{"compound": "K4LiReO6", "space_group": "No. 12", "method": "DFT (r2SCAN)", "V/N [A^3/atom]": 15.0}
{"compound": "Cs2NaSnOF5", "space_group": "No. 107", "method": "DFT (r2SCAN)", "V/N [A^3/atom]": 18.0}
{"compound": "SrRhIrGe2", "space_group": "P4/nmm", "method": "DFT (r2SCAN)", "V/N [A^3/atom]": 18.8}
{"compound": "V4AuAlC2", "space_group": "No. 187", "method": "DFT (r2SCAN)", "V/N [A^3/atom]": 12.1}